DFT results

compound	symmetry	system	theory	remark	surface formation energy [J m⁻²]
Ti4C3Bi	R-3m	(11-20) surface, 6.3 Å film	DFT-HSE06	doubtful: it includes the strain energy of another functional's geometry	2.35
InSn₃Se₄(110) surface	P4/mmm, #123	5.9 Å film	DFT-HSE06	doubtful: it includes the strain energy of another functional's geometry	0.08
Cs2CuBrCl6	I4/mmm	(100) surface, 11.2 Å film	DFT-r2SCAN	-	0.13
In₄SbTe₃(100) surface	I4/mmm, #139	12.3 Å film	DFT (LDA)	doubtful: it includes the strain energy of another functional's geometry	0.41
Cd₅S₃Te₂(100) surface	Imm2, #44	4.3 Å film	HISS	doubtful: it includes the strain energy of another functional's geometry	0.27
Fe₂Co₃Ga(101̄0) surface	P3̄m1, #164	3.4 Å film	DFT (LDA)	doubtful: it includes the strain energy of another functional's geometry	3.19
Ti2GeN	R-3m	(11-20) surface, 4.5 Å film	DFT-HSE06	doubtful: it includes the strain energy of another functional's geometry	1.83
Sr₂Ca(110) surface	I4/mmm, #139	5.8 Å film	DFT-PBEsol	-	0.41
Cd₄ZnS₄Se(010) surface	Imm2, #44	8.1 Å film	PET-OMat-S (machine-learned potential)	-	0.32
VWMo2Si8	Cmm2	(010) surface, 7.8 Å film	PET-OMat-S (machine-learned potential)	-	2.16
WRh₃(100) surface	Pmmn, #59	10.8 Å film	SevenNet-l3i5 (machine-learned potential)	-	1.82
Zr₃SiN(100) surface	Cmcm, #63	3.4 Å film	DFT-HSE06	doubtful: it includes the strain energy of another functional's geometry	2.00